LaIn3 in Pm-3m, cubic, (111) face, 5.4 Å film; revPBE (remark: doubtful: it includes the strain energy of another functional's geometry); surface energy γ: 0.64 J/m²
Cd2Zn5O7 in R3m, rhombohedral; MACE-MPA-0+D3(BJ) (machine-learned potential); elastic constant C44: 21.57 GPa
V2CN in P4/mmm, tetragonal; PET-OMAD-S (machine-learned potential); formation energy per atom: -0.87 eV per atom
GaP, (110) film, about 10 Å thick, with Sb for the outermost P; rev-vdW-DF2 (remark: doubtful); density of states within about 0.2 eV of the Fermi energy: 0.060 states/eV per atom
ordered Hf0.5Zr0.5S2 in P2/m, monoclinic, atomically thin sheet, 1 layer; DFT-LDA; ionization potential (IP): 6.34 eV
Mn2NF in R-3m, rhombohedral, Cl_F, 1 in 7; HSE06 hybrid DFT (remark: not the ground state); M_tot per cell: 59.77 Bohr magnetons; maximum local spin moment: 4.108 Bohr magnetons
FeSi-type AuBe, (001) face, 11.6 Å film; PBEsol+D3(BJ); workfunction: 4.27 eV
SrPd5 in P6/mmm, neutral O interstitial, 36-atom cell, Pd-rich; vdW-DF-cx (remark: doubtful: it includes the strain energy of another functional's geometry); ΔE_f: -0.80 eV